Compound	Symmetry	System	Functional	Total energy with respect to the P4/mmm structure [meV per atom]
tetragonal Ba2FeNbO6	#123	started as Cm	MACE-MPA-0 (machine-learned potential)	0.00